Calculated properties

[r²SCAN+rVV10 with HSE06 band edges] SiC2N4(100) (Pn-3m)/InGaO3(10-12) (P6_3/mmc): E_v(SiC2N4) - E_v(InGaO3) = 0.91 eV, E_c(SiC2N4) - E_c(InGaO3) = 3.17 eV